With optB88-vdW, we obtain for HfZrAsP (No. 187) a density of states N(E) averaged over approximately E_F ± 0.4 eV of 0.288 states/eV per atom.

Calculations on a neutral Al antisite on the Ti site (AlTi) in TiRu2Al (No. 123) (simulation box of 32 atoms) with GGA-PBEsol yield a density of states N(E) averaged over approximately E_F ± 0.4 eV of 0.653 states/eV per atom.